Relaxed structures from a DFT study of anatase TiO2 with 2 Er for Ti and 1 O vacancy in 8 formula units; lowest arrangement found, stress-free

They can include metastable forms, forms that only their symmetry keeps from distorting, and reference structures, such as a clean host or a free molecule. Many lattices were held, and may come from another functional. Learned potentials proposed many of the starting structures, and made any amorphous part.

A crystal, started in the anatase structure (2 Er, 15 O and 6 Ti atoms), relaxed in r2SCAN+rVV10 with the lattice free:
23
Lattice="3.5951 3.4166 -0.8208 3.7159 -3.4495 -0.3699 1.4094 0.7252 -11.0879" pbc="T T T"
Ti 5.116 0.311 -11.533
O 5.671 2.118 -10.88
O 5.27 -1.662 -10.713
O 7.656 0.177 -9.7
O 4.41 0.425 -9.696
Ti 4.897 2.141 -9.045
Ti 4.435 -1.367 -8.917
O 5.707 -1.233 -7.714
O 3.046 -0.91 -7.682
O 4.648 1.646 -7.217
Ti 3.307 2.062 -6.01
O 7.172 0.231 -5.712
Er 3.027 -1.253 -5.488
O 2.607 0.803 -4.957
O 5.18 1.925 -4.545
O 4.675 -0.797 -4.051
Ti 5.176 0.68 -3.196
O 7.034 0.381 -2.945
Er 1.562 0.64 -2.942
O 3.622 0.992 -2.127
O 5.416 -0.825 -1.367
O 2.019 -0.72 -1.066
Ti 3.57 2.832 -0.997
